Ag2H2OS [Pm] by DFT-PBE → D_calc 4.742 g/cm³, avg. NN distance rNN 1.558 Å, cell length a 4.464 Å, unit-cell parameter b 4.231 Å, c lattice constant 4.946 Å, angle between the a and c axes of the conventional cell 94.71 deg
CsBa2Br5 [I4/mcm], on the lattice of CsPb2Br5 by HSE06@PBE → calculated band gap Eg 5.33 eV
orthorhombic GeTiSe₄ [Cmmm, no. 65] by DFT-PBE → formation energy per atom -0.45 eV per atom
hexagonal HfNb₃N₄ [P-6m2, no. 187] by rVV10 → DOS near EF (about ±0.2 eV) 0.193 states/eV per atom
hexagonal HfTi₅N₆ [P-6m2, no. 187] by rSCAN → DOS near EF (about ±0.4 eV) 0.348 states/eV per atom
trigonal SbBP₂ [P3m1, no. 156] by DFT-r2SCAN → DOS near EF (about ±0.2 eV) 0.237 states/eV per atom, average Fermi velocity 12.54 10⁵ m/s
Pb2SnO4 [I4/mmm] by DFT-PBE → atomic volume 15.7 Å³/atom
orthorhombic Hf₃Zr₃Al₂N₂ [Amm2, no. 38], (100) in-plane biaxial strain of +3.6%, no out-of-plane cell relaxation by PET-OMat-S (machine-learned potential) → strain-induced change in total energy 40.37 meV per atom, mean biaxial stress (tension positive) 9.567 GPa